Calculated properties

NbW₂SiGe₅ [#8] by DFT-r2SCAN → density of states within about 0.2 eV of the Fermi energy 0.291 states/eV per atom
PtFe, film with its surfaces parallel to the (110) planes, about 8 Å thick, with Mn for the outermost Fe by WC → density of states within about 0.2 eV of the Fermi energy 0.824 states/eV per atom, spin polarization near EF -30.68 %, highest spin moment of any atom 4.091 μB
CrGeTe₂ (001) surface [#58], 4.0 Å film by DFT-PBEsol → density of states within about 0.2 eV of the Fermi energy 0.307 states/eV per atom, spin polarization near EF 99.22 %, highest spin moment of any atom 3.623 μB
NbSi₃C₄ [#160] by r2SCAN+rVV10 → density of states within about 0.2 eV of the Fermi energy 0.348 states/eV per atom
face-centered cubic metallic rhodium by DFT (LDA) → density of states within about 0.2 eV of the Fermi energy 1.262 states/eV per atom, ⟨vF⟩ 6.256 10⁵ m/s
ordered Na₀.₅Li₀.₅TiO₂ (010) surface [#12], 5.8 Å film by DFT-PBEsol → density of states within about 0.2 eV of the Fermi energy 0.372 states/eV per atom
MoGeSi [#107] by DFT (LDA) → density of states within about 0.2 eV of the Fermi energy 0.147 states/eV per atom, ⟨vF⟩ 4.311 10⁵ m/s
PdNi4 [R-3m], (10-11) surface, 8.8 Å film by DFT-PBEsol → density of states within about 0.2 eV of the Fermi energy 1.601 states/eV per atom, spin polarization near EF -74.75 %, highest spin moment of any atom 0.824 μB